rev-vdW-DF2//r2SCAN+rVV10 run on initially bare monoclinic WO3(001), after replacing 0.9 O per nm² by S, 1.08 nm² cell finished: change in vacuum level on surface modification, aligned to the potential in the slab interior = -0.25 eV
r²SCAN run on amorphous In-Ga-Zn-O (In:Ga:Zn = 4:1:1), O atom (bonded to 3 In; 2.61 Å from the defect) at an O vacancy with one H 2.5 Å away (charge -1; as H on metal; the missing O was bonded to 4 In; the metals nearest to the vacant site are In at 1.9 Å, In at 2.0 Å, In at 2.0 Å, In at 2.4 Å and In at 3.7 Å) (remark: such values missed their lab check; a learned potential made the glass; the structure isn't a minimum in HSE06; it may ionize in a larger cell; metals trap two of the electrons, and in HSE06 such forms are almost never as stable as charge +1; includes a lasting rearrangement of the glass; the sign means little, as η is near 1) finished: ¹⁷O quadrupole coupling constant (C_Q) = 4.44 MHz, electric field gradient asymmetry parameter = 0.93
DD-PBE0 on HSE06 geometries run on ordered Hf0.5Zr0.5O2 in Pc, Y-C pair (YZr–CO), polar orthorhombic phase, Hf and Zr in alternate (001) planes, charge +2, spin 1/2, on the O site with 2 Hf and 2 Zr at a mean 2.19 Å, about C1 symmetry finished: net spin magnetization summed over all C sites = 0.56 electrons, net spin magnetization summed over all Hf sites = 0.09 electrons, net spin magnetization summed over all O sites = 0.27 electrons, net spin magnetization summed over all Y sites = 0.00 electrons, net spin magnetization summed over all Zr sites = 0.08 electrons
LAK on r2SCAN geometries run on amorphous In-Ga-Zn-O (In:Ga:Zn = 2:1:2), O atom (bonded to 2 In and 2 Zn at 1.99 to 2.21 Å), defect-free, quenched sample 5 (remark: such values missed their lab check; a learned potential made the glass) finished: ¹⁷O quadrupole coupling constant (C_Q) = 2.23 MHz
r2SCAN+rVV10 run on single Zr adatom on a MoTe2 monolayer (remark: this method missed its lab check on metal adatoms) finished: atomic adsorption energy with respect to the isolated atom (negative means binding) = -2.239 eV
PBEsol on r2SCAN geometries run on tungsten carbide in P-6m2, vacancy-assisted Fe migration, on C's site, paired with a vacancy of C (remark: not checked against measurements; an upper bound; a lower path may be missing; activation energies built on it missed their lab check) finished: migration energy in the (001) plane = 3.26 eV, highest saddle-point energy for solute jumps, relative to the most stable solute–vacancy pair = 1.51 eV
rev-vdW-DF2 run on reaction Hf(CH2)(CH3)Cp2* → Hf(CH3)Cp2* + CH2* on Si-terminated HfSi(210) (axes b < c < a) (remark: this method puts whole depositions too far uphill) finished: surface reaction energy ΔE, each adsorbate in its own cell = -0.09 eV
r²SCAN run on cubic yttrium oxide in Ia-3, Si-Ge pair (SiY–GeY), charge +2, C1 symmetry, local vibrational mode: the 4th highest of 4 found about its light atoms finished: highest single-atom kinetic energy fraction of the mode among 3 O neighbors at 1.69 Å from the defect Si atom = 0.32, fractional contribution to the mode's kinetic energy from the 2nd largest contributor of 3 oxygen atoms 1.69 Å from the defect's silicon = 0.31, fractional contribution of the defect's silicon atom to the kinetic energy of the mode = 0.13, fraction of the mode's kinetic energy on an O atom 1.69 Å from the defect's Si (3rd largest fraction among 3 such atoms) = 0.08, normalized kinetic energy distribution (KED) weight in the mode for a neighboring O atom 1.66 Å away from the defect's Si = 0.07, mode KE fraction on one nearby O = 0.03
r2SCAN+rVV10//rev-vdW-DF2 run on bond-breaking step SiH(CH3)3* → Si(CH3)3* + hydrogen adatom on molybdenum (110) with a preadsorbed (CH3)3CN density of 2.9 nm⁻², 1.75 nm² cell (remark: the same calculation in rev-vdW-DF2 missed its lab check on clean surfaces' barriers; the clean surface's value is doubtful; the saddle is mainly another motion than the bond's breaking; the clean surface's cell may differ in width) finished: ΔΔE_TS (covered − clean, each vs. gas phase) = 0.37 eV
LDA on r2SCAN+rVV10 geometries run on WZ Zn0.67Mg0.33O(0001) between (0001)-oriented ruthenium plates with no voltage across them, 8 cation planes thick, ordered alloy with zigzag chains of the rarer cation, hcp Ru strained to fit the film, abrupt single-domain model (remark: the same calculation in HSE06 missed its lab check; a band edge is near the Fermi level in r2SCAN+rVV10, so carriers may spill into the film) finished: EC − EF at the interface that the polarisation points away from = -0.47 eV, n-type Schottky barrier with polarisation pointing towards the interface = 0.48 eV, p-type Schottky barrier with polarisation pointing away from the interface = 2.12 eV, EF − EV at the interface that the polarisation points towards = 1.16 eV
HSE06 run on C-type scandium oxide, Li substituting for Sc (LiSc), on the 8a site with 6 O neighbours at a mean 2.12 Å (remark: a charge may not be stable; the host's gap may be too narrow) finished: (+3/+2) CTL above the VBM = 0.30 eV, (+3/+2) CTL below the CBM = 5.42 eV
rev-vdW-DF2 run on a single Si adatom on bare ZrN(100) (remark: not checked against measurements; the program warned about an electronic state) finished: atomic adsorption energy with respect to the isolated atom (negative means binding) = -4.754 eV
PBEsol on r2SCAN geometries run on dimolybdenum nitride in I4_1/amd, interstitial Ge (Ge_{i}) (remark: not checked against measurements; the host's order may not be its lowest; the perfect host can distort, which makes this less sure; a lower, disordered structure isn't counted) finished: E_sol(Ge) vs. bulk Ge = 3.87 eV
r2SCAN with semicore states run on amorphous In-Zn oxide (In:Zn = 1:2), Zn atom (bonded to 4 O at 1.83 to 2.07 Å), defect-free, quenched sample 6 (remark: such values missed their lab check; a learned potential made the glass) finished: electric quadrupole interaction constant C_Q(⁶⁷Zn) = -28.0 MHz
LAK on r2SCAN geometries run on amorphous InZnO_x (In/Zn = 1/1), O atom (bonded to 2 In and 2 Zn at 1.99 to 2.20 Å), defect-free, quenched sample 5 (remark: such values missed their lab check; a learned potential made the glass) finished: ¹⁷O quadrupole coupling constant (C_Q) = -3.06 MHz
HISS run on interstitial H atom near the interface of Al2O3 with In0.5Ga0.5As(110), 0.1 Å into the amorphous Al2O3 from interface 2, the lower (110) face of In0.5Ga0.5As against Al2O3, bonded to 1 As at charge +1, bonded to 1 As at charge -1 (remark: one site in one model; shallow levels aren't counted) finished: q(EF = E_VBM), In0.5Ga0.5As = 1 e, favored charge state under n-type-limit conditions, EF = EC of In0.5Ga0.5As = -1 e
BEEF-vdW on rescaled rev-vdW-DF2 geometries run on outward migration of oxygen at the Ni/Si-terminated (010) surface of NiSi, axes b < a < c, the most weakly bound atom of an adsorbed layer of 5.2 O atoms/nm² (3 per cell), with the others left on the surface, from its most stable site up to 2.15 Å deep to that on the surface (remark: not checked against measurements; a whole plane shifted sideways, so it may depend on the slab's size; metastable, as a structure with a displaced host atom lies lower; a lower route may have been missed) finished: overall electronic energy barrier (w/o ZPVE) = 0.32 eV
transition-state theory on rev-vdW-DF2//r2SCAN+rVV10 run on clean Si(001)-(2×1) with rebonded SB steps, reaction C2H2(g) → C2H2* (addition to dangling bonds; one C atom bonds to each site) at two neighbouring rebonded atoms at a step's foot (bare Si and bare Si), 4.73 nm² cell (remark: r2SCAN+rVV10 missed its lab check on barriers; a barrierless path may exist; a higher saddle may lie on the way; a lower path may exist; a structure isn't fully relaxed; its electronic state is in doubt; the saddle may be that of another motion; the steps were kept buckled, though a level form with spins is lower in some methods; the surface has already gained unpaired spins) finished: log10 of the rate constant in s⁻¹ from the adsorbed state at 400 °C = -0.7, log10 of the rate constant in s⁻¹ from the adsorbed state at 600 °C = 2.9, log10 of the rate constant in s⁻¹ from the adsorbed state at 800 °C = 5.1, log10 of the rate constant in s⁻¹ from the adsorbed state at 1000 °C = 6.7
r2SCAN on r2SCAN+rVV10 geometries run on amorphous GeSe, reaction Ge-Ge + H2S → Ge-SH + H-Ge of one molecule with one Ge-Ge bond, at one 2.6 Å bond picked for a low transition state, with the attacked Ge bonded to 2 Se and 1 Ge, and the leaving Ge to 2 Se and 2 Ge at angles of 103°, 110° and 127° to the bond (remark: barely checked against measurements; a learned potential made the glass; other bonds change too; probably about 0.2 eV too low, to judge by coupled cluster on molecules) finished: ETS − E(lowest state of the molecule beside the bond) = 0.50 eV
LC-ωPBE-D3(BJ)/SMD//B3LYP-D4 with no outer waters run on aqueous equilibrium [Ce(H2O)8]³⁺ + C2F3O2⁻ ⇌ [Ce(C2F3O2)(H2O)8]²⁺, ligand, in any protonation state: trifluoroacetate (remark: the same calculation in ωB97M-V/SMD missed its lab check; the method's mean absolute error on like measurements is 10.4 log units) finished: base-10 logarithm of the binding constant K at 25 °C = 0.5
PBEsol on r2SCAN geometries run on TiN in Fm-3m, Bi migration by the vacancy mechanism, on N's site, paired with a vacancy of N (remark: not checked against measurements; activation energies built on it missed their lab check) finished: Em (3D) = 2.95 eV, highest saddle-point energy for solute jumps, relative to the most stable solute–vacancy pair = 1.97 eV
HISS run on O dangling bond (backed by three Hf) with Cl in place of the O near the interface of amorphous HfO2 on monolayer WS2, 1.9 Å into the amorphous HfO2 from interface 1 (remark: one site in one model; not checked against measurements) finished: passivation reaction energy (negative if exothermic) exchanging atoms with Cl2 molecules and O2 molecules (Fermi level at mid-gap of monolayer WS2) = 0.05 eV
optB88-vdW//rev-vdW-DF2 run on reaction Zr(MeCp)* → Zr* + (MeCp)* on Al-terminated D023-ZrAl3(110) (remark: this method puts whole depositions too far uphill) finished: surface reaction energy ΔE, each adsorbate in its own cell = 1.94 eV
PW6B95-D3(BJ)//ωB97X-D3(BJ) run on exit-channel complex of the protolysis TaH3Cl2(g) + H2(g) → TaH4Cl(g) + HCl(g), singlet (remark: not checked against measurements) finished: 298 K enthalpy referenced to the isolated reactants = 163.8 kJ mol⁻¹
HSE06 run on quartz (silica) in P3_221, Zr-Ga pair (ZrSi–GaSi), charge 0, spin 1/2, about C1 symmetry, nucleus: O with 1 Si at 1.61 Å and 1 Ga at 1.80 Å, 2.46 Å from the atom with the most spin (remark: HSE06, which gave the structure, may spread the hole too far) finished: ¹⁷O A-tensor eigenvalue of smallest magnitude = -0.21 MHz, intermediate-magnitude principal value of the ¹⁷O hyperfine tensor = 0.42 MHz, oxygen-17 hyperfine interaction tensor eigenvalue farthest from zero = -85.7 MHz, A_iso^core(¹⁷O) = 23.8 MHz
r2SCAN+rVV10 run on bare AlN(10-10), etch step SF6(g) → 3 F (each on 1 Al) + SF3 (on 1 N) (SF6 breaking its S-F bond), 0.93 nm² cell (remark: not checked against measurements) finished: energy of adsorption before reaction (negative = favourable) = -0.42 eV, relative energy of the product (separated reactants = 0) = -5.92 eV
RPBE//rev-vdW-DF2 run on the reaction Ir(EtCp)(chd)* → Ir(cyclo[CH2CHCHCHCHCH])(EtCp)* + H* on Ir(111) precovered with 5.6 NH per nm², 1.61 nm² cell, chd: 1,3-cyclohexadiene (remark: counts from the reactant's rearranged layer; the search may have missed a lower arrangement of the layer; it binds differently on the clean surface) finished: ΔΔE_TS (covered − clean, each vs. gas phase) = 1.32 eV
RPBE//rev-vdW-DF2 run on CH3CCHCCH3_ads → CH3CCHCCH2_ads + H_ads on aluminum-terminated NiAl(100) (remark: not checked against measurements) finished: surface reaction energy ΔE, each adsorbate in its own cell = 0.21 eV
HSE06 on r2SCAN+rVV10 geometries run on layered hexagonal (held flat) AlN with Li on 8.33% of the cation sites and P on 8.33% of the cation sites, stress-free, one quasi-random Al40Li4P4N48 cell (remark: this method missed its lab check) finished: calculated band gap (counting any defect levels) = 3.08 eV
r2SCAN with semicore states run on amorphous In-Ga-Zn-O (In:Ga:Zn = 3:2:1), Ga atom (bonded to 4 O at 1.83 to 1.88 Å) (the higher in coupling of 2 such), defect-free, quenched sample 3 (remark: such values missed their lab check; a learned potential made the glass; the sign means little, as η is near 1) finished: ⁷¹Ga C_Q = 20.5 MHz
r²SCAN run on amorphous GaZnO_x (Ga/Zn = 5/1), Zn atom (bonded to 4 O; 3.70 Å from the defect) at interstitial H (charge -1; as a hydroxyl; nearest metals Ga at 2.3 Å, Ga at 2.6 Å, Ga at 2.7 Å, Zn at 3.0 Å and Ga at 3.2 Å) (remark: such values missed their lab check; a learned potential made the glass; metals trap two of the electrons; includes a lasting rearrangement of the glass) finished: electric quadrupole interaction constant C_Q(⁶⁷Zn) = -19.7 MHz, electric field gradient asymmetry parameter = 0.51
HSE06 run on wurtzite Zn0.67Mg0.33O with In on 4.17% of the cation sites and compensating vacancies on 2.08% of the cation sites, stress-free, one quasi-random Zn29Mg16In2O48 cell (remark: this method missed its lab check) finished: calculated band gap (counting any defect levels) = 2.74 eV